At the HSE06 level, Cd$_4$MgS$_4$Se [R3m] (+1.6% biaxial strain in the (11-20) plane) shows a calculated bandgap energy of 1.69 eV.
At the HSE06 level, GaAl2BN4 [I-42m] shows a calculated bandgap energy of 4.37 eV.
According to HSE06, O$_6$Sc$_3$Y [R-3] has a calculated bandgap energy of 5.92 eV.
According to HSE06, Na2HgSiS3Se [Cm] (on the lattice of Ag2HgSiS3Se) has a calculated bandgap energy of 2.19 eV.